Calculated properties

Within r2SCAN, zinc pyrovanadate (Zn2V2O7) in P2_1/c, #14 is found to have a mass density of 4.08 g/cc and an E_coh of 5.16 eV atom⁻¹.
Within r2SCAN, BCr6 in Cmcm, #63 is found to have a mass density of 6.65 g/cc, a formation energy with respect to competing phases of 30 meV per atom, an E_coh of 3.96 eV atom⁻¹ and a density of states at the Fermi level of 0.27 per eV per atom.
Within r2SCAN, Cu5Si2 in P2_1/m, #11 is found to have a mass density of 7.57 g/cc, a formation energy with respect to competing phases of 48 meV per atom, an E_coh of 4.14 eV atom⁻¹ and a density of states at the Fermi level of 0.22 per eV per atom.
Within r2SCAN+rVV10, NiCoTe3 in P2/m is found to have a mass density of 7.60 g/cc, a formation energy with respect to competing phases of 9 meV per atom, an E_coh of 3.69 eV atom⁻¹ and a density of states at the Fermi level of 0.42 per eV per atom.
pyrochlore Er2Mn2O7 was studied in r2SCAN+U, where its mass density equals 7.75 g/cc and its formation energy with respect to competing phases equals -62 meV per atom.
Within r2SCAN+rVV10, Cs3SmSb2 in Ibam is found to have a mass density of 4.35 g/cc and a formation energy with respect to competing phases of 36 meV per atom.
Al2F8O2 in P2_1, #4 was studied in r2SCAN+rVV10, where its mass density equals 2.92 g/cc, its formation energy with respect to competing phases equals 23 meV per atom and its E_coh equals 4.31 eV atom⁻¹.
AuGeSn5 in P6_3/mmc, #194 was studied in r2SCAN, where its mass density equals 7.20 g/cc, its formation energy with respect to competing phases equals 298 meV per atom, its E_coh equals 3.11 eV atom⁻¹ and its density of states at the Fermi level equals 0.58 per eV per atom.
γ-copper(I) bromide in F-43m, #216 was studied in r2SCAN, where its mass density equals 5.28 g/cc, its formation energy with respect to competing phases equals 48 meV per atom and its E_coh equals 2.94 eV atom⁻¹. Measurements on it find a density of 5.05 g/cm³ and a cohesive energy of 133 kcal/mol, or 2.88 eV per atom.
W3CrPt8 in Pmmm was studied in r2SCAN, where its mass density equals 19.87 g/cc, its formation energy with respect to competing phases equals 14 meV per atom, its E_coh equals 6.42 eV atom⁻¹ and its density of states at the Fermi level equals 0.59 per eV per atom.
Within r2SCAN, LBO (lithium triborate) in Pna2_1, #33 is found to have a mass density of 2.48 g/cc, a formation energy with respect to competing phases of -2 meV per atom and an E_coh of 6.40 eV atom⁻¹. Experiment gives it a density of 2.47 g/cm³ (single crystal, X-ray density, X-ray diffraction).
Within r2SCAN, RbTlO2 in Fdd2 is found to have a mass density of 6.95 g/cc and an E_coh of 3.23 eV atom⁻¹.
Co2Cu4O5 in Pc, #7 was studied in r2SCAN+U, where its mass density equals 5.01 g/cc, its formation energy with respect to competing phases equals 189 meV per atom and its density of states at the Fermi level equals 0.22 per eV per atom.
O24Sb7Y9 in Cmm2, #35 was studied in r2SCAN, where its mass density equals 5.48 g/cc, its formation energy with respect to competing phases equals 45 meV per atom and its E_coh equals 5.90 eV atom⁻¹.
Within r2SCAN, AuNbSn2 in P-1, #2 is found to have a mass density of 10.13 g/cc, a formation energy with respect to competing phases of 84 meV per atom, an E_coh of 4.16 eV atom⁻¹ and a density of states at the Fermi level of 0.45 per eV per atom.
Within r2SCAN, GePtSc2 in P2_1/m, #11 is found to have a mass density of 7.78 g/cc, a formation energy with respect to competing phases of -25 meV per atom, an E_coh of 5.54 eV atom⁻¹ and a density of states at the Fermi level of 0.13 per eV per atom.
Within r2SCAN, LaMnNi2 in Pmmn, #59 is found to have a mass density of 7.28 g/cc, a formation energy with respect to competing phases of 13 meV per atom and an E_coh of 4.38 eV atom⁻¹.
CuGaMnO4Zn in I-4, #82 was studied in r2SCAN+U, where its mass density equals 5.43 g/cc.
Within r2SCAN, As2Co2GeNa3Ni in Pmmn, #59 (no spin) is found to have a mass density of 4.93 g/cc, an E_coh of 3.27 eV atom⁻¹ and a density of states at the Fermi level of 0.716 per eV per atom.
Within r2SCAN, Mg5O3 in P-3m1, #164 is found to have a mass density of 2.85 g/cc, a formation energy with respect to competing phases of 26 meV per atom, an E_coh of 4.34 eV atom⁻¹ and a density of states at the Fermi level of 0.09 per eV per atom.
Al2Br6DyP in P-1, #2 was studied in r2SCAN+rVV10, where its mass density equals 3.93 g/cc and its formation energy with respect to competing phases equals 61 meV per atom.
La2PdSiO6 in P212121 was studied in r2SCAN, where its mass density equals 5.92 g/cc and its E_coh equals 6.25 eV atom⁻¹.
Within r2SCAN, N2O3Ti4 in P4/mmm, #123 is found to have a mass density of 4.58 g/cc, a formation energy with respect to competing phases of 281 meV per atom, an E_coh of 6.43 eV atom⁻¹ and a density of states at the Fermi level of 0.38 per eV per atom.
S4SnZr in P-3m1, #164 was studied in r2SCAN+rVV10, where its mass density equals 4.09 g/cc, its formation energy with respect to competing phases equals 0 meV per atom and its E_coh equals 4.78 eV atom⁻¹.
AsSc3Se6 in P1, #1 was studied in r2SCAN+rVV10, where its mass density equals 4.68 g/cc and its E_coh equals 4.67 eV atom⁻¹.
Ba3CS in I4_1/amd, #141 was studied in r2SCAN, where its mass density equals 3.67 g/cc, its formation energy with respect to competing phases equals 85 meV per atom, its E_coh equals 4.27 eV atom⁻¹ and its density of states at the Fermi level equals 0.78 per eV per atom.
Within r2SCAN+rVV10, CsYMo2O8 in P2/c is found to have a mass density of 4.77 g/cc and an E_coh of 6.01 eV atom⁻¹.
Within r2SCAN, CrRhV4 in P-4m2, #115 is found to have a mass density of 7.52 g/cc, a formation energy with respect to competing phases of 71 meV per atom, an E_coh of 4.79 eV atom⁻¹ and a density of states at the Fermi level of 0.72 per eV per atom.
Within r2SCAN, YAuF6 in P422 is found to have a mass density of 5.68 g/cc, a formation energy with respect to competing phases of 93 meV per atom and an E_coh of 4.34 eV atom⁻¹.
Mg4(BH4)(BO3)2F in P21/c was studied in r2SCAN+rVV10, where its mass density equals 2.60 g/cc, its formation energy with respect to competing phases equals 128 meV per atom and its E_coh equals 5.04 eV atom⁻¹.
Within r2SCAN, Ba2CuTe3 in Cmcm, #63 (no spin) is found to have a mass density of 5.15 g/cc, an E_coh of 3.86 eV atom⁻¹ and a density of states at the Fermi level of 0.152 per eV per atom.
Within r2SCAN+rVV10, As2GeSe5 in P1, #1 is found to have a mass density of 4.86 g/cc, a formation energy with respect to competing phases of 39 meV per atom and an E_coh of 3.12 eV atom⁻¹.